DFT results

Within r²SCAN, a Zn atom (neighbours O at 1.92, 1.94 and 2.03 Å; H at 1.59 Å; nearest metal Zn at 2.82 Å; 1.59 Å from the defect) at interstitial H (charge -1; as H on metal; nearest metals Zn at 1.6 Å, In at 1.8 Å, Zn at 3.0 Å, Ga at 3.2 Å and In at 3.3 Å) in amorphous InGaZnO4 (cooled at 270 K/ps) (remark: not checked against measurements; a learned potential made the glass; usually not the lowest form at this charge; includes a lasting rearrangement of the glass; without the cell's charged background, about 0.2 eV higher per unit of positive charge; with the core hole its sign may differ) is found to have a Zn 1s BE shift (initial state only) vs. mean Zn BE of the defect-free film of -0.25 eV and an initial-state Zn 1s core-level binding energy shift relative to the same atom in the defect-free structure of 0.34 eV.
Within r2SCAN+rVV10, bilayer H-MoTe2 with 3R-type AbA BcB stacking (compressive normal stress of 8 GPa across the layers, letters run bottom to top, capital letters denote anions) (remark: not checked against measurements) is found to have a valence-band maximum (VBM) at Γ vs. vacuum above the slab of -4.416 eV, a layer-resolved VBM weight (layer 1, numbered bottom to top) of 47 %, a layer-resolved VBM weight (layer 2, numbered bottom to top) of 53 %, a conduction band edge at K with respect to the vacuum level above the slab of -4.143 eV, a fraction of the CBM probability density in layer 1 from the bottom of 100 % and a fraction of the CBM probability density in layer 2 from the bottom of 0.00 %.
Within HSE, F on O's site next to F on O's site in monoclinic HfO2 in P21/c (charge -1, spin 1/2, on the O site with 3 Hf at a mean 2.08 Å and the O site with 3 Hf at a mean 2.08 Å, about C1 symmetry, nucleus: Hf with 5 O at 2.05 to 2.60 Å and 1 F at 2.23 Å, with the most spin) is found to have a spin-up minus spin-down electron count in the atom's Voronoi cell of 0.347 electrons, a l = 0 projected spin population in the atom's PAW sphere of 0.006 electrons, a l = 1 component of the spin population in the atom's PAW sphere of 0.004 electrons and an integrated d spin density inside the atomic PAW sphere of 0.249 electrons.
Within r2SCAN+rVV10 on rescaled rev-vdW-DF2 geometries, Si-terminated NbSi2(10-12) with one Si atom in the surface plane replaced by O (O moves off-site on relaxation) (remark: the same calculation in rev-vdW-DF2 missed its lab check on pure metals) is found to have an energy to replace one silicon atom with oxygen, using gaseous H2O minus H2 as the source and solid silicon as the sink of -0.44 eV and an E_segr from a like site at 4.1 Å depth to this site (negative if exothermic) of -3.09 eV.
adsorbed RhF on Rh(111) with preadsorbed N at 6.0 atoms/nm² (1.01 nm² surface supercell) was studied in RPBE//rev-vdW-DF2 (remark: the same calculation in rev-vdW-DF2 missed its lab check on clean surfaces; the layer has a lower arrangement that the search missed), where its E_form (ref. Rh(s), HF(g), H2(g)) equals 1.05 eV and its ΔΔE_ads vs. clean surface (positive = weaker binding) equals 0.04 eV.
Within transition-state theory on rev-vdW-DF2//r2SCAN+rVV10, the etch step *In + *PH + HF(g) + NH3(g) → *In-F + *PH-H + NH3(g) (HF splitting its H-F bond over In and PH, with NH3 as the proton's relay) on InP(100)-(2×2), ending in P dimers with one H each (surface unit cell of 1.39 nm²) (remark: not checked against measurements) is found to have a log10 of the rate constant (s⁻¹) from the adsorbed state at 25 °C of 0.9, a log10 of the rate constant (s⁻¹) from the adsorbed state at 250 °C of 5.8 and a log10 of the rate constant (s⁻¹) from the adsorbed state at 600 °C of 8.4.
Within rev-vdW-DF2, subsurface interstitial B under the ferromagnetic Co(0001) surface (2.1 × 10¹⁴ B atoms/cm², most stable position in the 2.15–4.3 Å depth range) is found to have a maximum host-atom displacement of 0.18 angstrom and a host deformation energy of 0.70 eV.
Within rev-vdW-DF2, an adatom of F on free-standing monolayer GaSe (remark: the same atoms are lower as another defect; its spin or shape changed in this method; such values missed their lab check) is found to have an acceptor ionization energy (0/1-) of 1.03 eV, a charge-state transition level (0/1-) under the CBM of 0.83 eV and a vacuum-aligned ε(0/-1) of -4.99 eV.
A Cl atom (bonded to B) of intact adsorbed BCl3 on hydroxylated α-cristobalite SiO2(101) (single silanols, 4.9 OH/nm²) (adsorbed at a surface density of 0.61 × 10¹⁴ per cm²) was studied in PBEsol ΔSCF on r2SCAN+rVV10 geometries (remark: not checked against measurements), where its chemical shift ΔEb of the chlorine 2p3/2 binding energy relative to chlorine bonded to boron in BCl3 vapour equals -2.07 eV.
Within HSE06 on r2SCAN+rVV10 geometries, layered hexagonal (held flat) AlN with Sc on 50% of the cation sites (clamped to the wurtzite phase's (0001) plane at -2% biaxial strain, one quasi-random Al24Sc24N48 cell) (remark: not checked against measurements) is found to have an energy of the highest occupied state measured from the wurtzite film's, with the anions as the common reference of 1.48 eV and a conduction band minimum relative to that of the wurtzite film, aligned at the anions of -0.92 eV.
A recoiling Si atom in Si in Fd-3m (PKA coordinated by 4 Si, 144-atom supercell, 0 K, recoil direction [0.77 -1 0.16], 43° from the direction to a bonded neighbor, impact parameter 0.7 Å with the Si atom 3.8 Å ahead, single trajectory, PKA energy 14.3 eV) was studied in r2SCAN molecular dynamics, where its displacement of the primary knock-on atom from its lattice site at 3.42 fs equals 0.34 angstrom, its displacement of the primary knock-on atom from its lattice site at 5.77 fs equals 0.56 angstrom, its displacement of the primary knock-on atom from its lattice site at 8.25 fs equals 0.78 angstrom, its displacement of the primary knock-on atom from its lattice site at 10.9 fs equals 1.00 angstrom, its displacement of the primary knock-on atom from its lattice site at 16.7 fs equals 1.43 angstrom and its displacement of the primary knock-on atom from its lattice site at 24.54 fs equals 1.96 angstrom.
the gas-phase dissociation BCl(NMe3)⁺ → BCl⁺ + NMe3 was studied in ωB97M-V//ωB97X-D3(BJ) (remark: not checked against measurements), where its E_diss at 0 K equals 4.39 eV.
Within TASK, near-interface oxygen vacancy in a-Al2O3/a-InGaZnO4 (site in the amorphous InGaZnO4 film, 2.5 Å off interface 2, bonds to 1 gallium, 2 indium and 1 zinc) (remark: one site in one model; the glass itself may hold the carrier; a nearby site is lower; a lower state of another sort isn't counted; not converged with the cell's size; a lower structure may be missing; the same calculation in HSE06 missed its lab check) is found to have an Et − Ev (+2/0), a-InGaZnO4 of 1.61 eV.
Within HISS, Ni on C's site in C in Fd-3m (net spin 2 μB at charge 0 and 3 μB at charge -1) (remark: the spin is unsure; such values missed their lab check) is found to have a Franck–Condon energy EFC in final charge state 0, from the ground-state geometry of initial charge state -1 of 0.21 eV, a Huang–Rhys factor S for relaxation in charge state 0 from the geometry of charge state -1 of 4.2, an effective phonon energy at charge 0, 0/-1 configuration coordinate of 49 meV, a Franck–Condon energy EFC in final charge state -1, from the ground-state geometry of initial charge state 0 of 0.22 eV, a Huang–Rhys factor S for relaxation in charge state -1 from the geometry of charge state 0 of 4.4 and an effective phonon energy at charge -1, 0/-1 configuration coordinate of 51 meV.
Within ωB97M-V//ωB97X-D3(BJ), O⁻ formation from gas-phase WO2⁻ by neutral loss of WO (remark: not checked against measurements; a ground state's spin is unsure) is found to have an E_diss at 0 K of 7.27 eV.
Within PBE0-D3(BJ)//ωB97X-D3(BJ), the gas-phase dissociative electron attachment e⁻ + NbO(NH2) → Nb(NH2) + O⁻ (remark: not checked against measurements) is found to have a thermochemical threshold at 0 K of 5.67 eV.